Calculated properties

When Sn<sub>4</sub>SbAs<sub>2</sub> [P1] is calculated with hybrid DFT (HSE06), the calculated band gap E<sub>g</sub> is 0.00 eV.

We ran DFT (LDA) on C<sub>6</sub>N<sub>12</sub>O<sub>16</sub> [P2<sub>1</sub>/c] and found that its calculated band gap E<sub>g</sub> is 2.68 eV.

We ran SOGGA on HgMgSeTe [P3m1] and found that its calculated band gap E<sub>g</sub> is 0.00 eV.

We ran HSEsol on Ta<sub>2</sub>Co<sub>7</sub> [C2/m] and found that its calculated band gap E<sub>g</sub> is 0.00 eV.

We ran DFT (r2SCAN) on CdSnSTe [P2<sub>1</sub>/m] (in the unit cell of PbSnSTe) and found that its calculated band gap E<sub>g</sub> is 0.57 eV.

We ran evGW0@r²SCAN on K<sub>2</sub>TeBrCl<sub>5</sub> [I4mm] and found that its calculated band gap E<sub>g</sub> is 4.14 eV.

We ran DFT (r2SCAN) on Fr<sub>3</sub>Cs<sub>2</sub>AgSbP [R3m] and found that its calculated band gap E<sub>g</sub> is 0.95 eV.

We ran hybrid DFT (HSE06) on CaMg<sub>2</sub>Hf<sub>9</sub>N<sub>3</sub> [P-3m1] and found that its calculated band gap E<sub>g</sub> is 0.00 eV.